Simulation summary

| crystal | symmetry | case | theory | remark | result |
|---|---|---|---|---|---|
| beta-Ga2O3 | - | complex of a C-on-O substitution and a Li-on-Ga substitution (CO–LiGa), charge +2, at a 6-fold site of Ga, 3-fold site of O and a 4-fold site of O, C1 symmetry | r2SCAN | the structure may be metastable in r2SCAN | mean C–O distance (defect C to 2 O neighbours) 1.291 Å; mean Li–O distance (defect Li to 2 O neighbours) 1.838 Å; total spin moment m_spin 0 μ_B |
| polar orthorhombic HfO2 | No. 29 | complex of a C-on-O substitution and a Sr-on-Hf substitution (CO–SrHf), charge +1, at a 3-fold site of O, C1 symmetry | r2SCAN | - | mean C–O distance (defect C to 2 O neighbours) 1.401 Å; total spin moment m_spin 1 μ_B |